With r2SCAN+D3(BJ), we obtain for Ba<sub>2</sub>CaH<sub>6</sub> (Fm-3m) a formation energy of -0.5 eV per atom.
Calculations on HfTiN (P3m1) with PBEsol yield a formation energy of -1.3 eV per atom.
Calculations on AgHSe (Aem2) with LDA yield a formation energy of 0.0 eV per atom.
Calculations on PtAlSn (F-43m) with r2SCAN yield a formation energy of -0.7 eV per atom.
Calculations on Na<sub>2</sub>CdHfSe<sub>2</sub>Te<sub>2</sub> (Fmm2) with PBEsol yield a formation energy of -0.8 eV per atom.
Calculations on In<sub>2</sub>Ga<sub>3</sub>AsBi<sub>4</sub> (R3m) with r2SCAN+SOC yield a formation energy of 0.0 eV per atom.
Calculations on LiLaTe2 (R-3m) with rev-vdW-DF2 yield a formation energy of -1.4 eV per atom.
Calculations on SrPtGa (P-6m2) with mBEEF yield a formation energy of -0.9 eV per atom.